DFT results

trigonal ordered Sn0.5Si1.5GeC (P3m1), neutral C monovacancy (VC) (next to 3 Si and 1 Sn), supercell of 32 atoms
functional: GFN1-xTB (tight binding)
density of states within about 0.4 eV of the Fermi level: 0.221 states/eV per atom

Mg7ReP4N12 (P1), middle pair
functional: PBEsol0
calculated widest gap near the Fermi level: 2.751 eV
calculated gap between filled and empty levels: 2.751 eV